According to r²SCAN, the (N_Si + Au_Si) complex in Si (charge -1, Cs symmetry, local vibrational mode: the 2nd highest of 2) has a mode kinetic energy fraction on the defect N of 0.78, a mode KE fraction on one Si at 1.84 Å from defect N (max. of 3 values) of 0.12, a mode KE fraction on one Si at 1.84 Å from defect N (2nd highest of 3 values) of 0.05, a kinetic energy fraction of the mode localised on the 3rd largest contributor of the 3 Si neighbours at 1.84 Å from the defect N of 0.03 and an angle between ⟨111⟩ and the displacement of the defect N atom of 21 degrees.
According to r²SCAN, the (V_O + P_Si) complex in low quartz (SiO₂) (charge -1, C1 symmetry, local vibrational mode: the 2nd highest of 2, mostly of atoms other than the defect's P, in a phonon gap) (remark: may lie within the host's longitudinal optical band) has a normalized kinetic energy distribution (KED) weight in the mode for a neighboring O atom 1.67 Å away from the defect's P of 0.37, a normalized kinetic energy distribution (KED) weight in the mode for a neighboring O atom 1.66 Å away from the defect's P of 0.25, a mode kinetic energy fraction on the larger contributor of 2 nearby Si atoms of 0.19 and a mode kinetic energy fraction on the smaller contributor of 2 nearby Si atoms of 0.11.
According to r²SCAN, C on O's site next to interstitial H in alpha-Al2O3 [R-3c] (charge 0, C1 symmetry, local vibrational mode: the highest of 2, mainly a stretch of C-H) has a mode kinetic energy fraction on the defect H of 0.93, a mode kinetic energy fraction on the defect C of 0.07 and an inclination to the c axis of the motion of the hydrogen atom in the defect of 53 degrees.